Computed values

Task: estimate the r2SCAN result for Ga2Rh5Si (Pbam).
Answer: ΔE for Ga(s) release 1.59 eV per atom